Calculated properties

Formula & Case & Method & Remark & Reaction energy before product desorption, relative to the separated reactants [eV] \\
\hline
bare Cu(111) & reaction Ta(NtBu)(NMe2)3 → Ta(NtBu)(NMe2)2* + NMe2* (Ta(NtBu)(NMe2)3 = (tert-butylimido)tris(dimethylamido)tantalum) at a full inhibitor layer of butanethiol (bound by BuSH → C4H9S* + ½ H2; 6.1 per nm²), less one molecule per cell,, 1.48 nm² cell & rev-vdW-DF2//r²SCAN+rVV10 & not checked against measurements; a product has no bond to the surface, and might desorb; a surface atom is drawn up, over an unknown barrier; includes a rearrangement of the surface; the inhibitors move aside, over an unknown barrier & 1.31 \\
a-HfO$_2$ (6.7 OH/nm²) & reaction [C5H7O2]* + HfCpCl3 → Cl* + [C5H7O2]Hf(C5H5)Cl2* (HfCpCl3 = trichloro(cyclopentadienyl)hafnium) at a full inhibitor layer of acetylacetone (enol) (bound by Hacac + OH* → C5H7O2* + H2O; 3.3 per nm²), less one molecule per cell,, 1.19 nm² cell & optB88-vdW//r²SCAN+rVV10 & not checked against measurements; in the adsorbed product the ligand only bridges to the surface; one patch of a glass that a learned potential made & -0.58 \\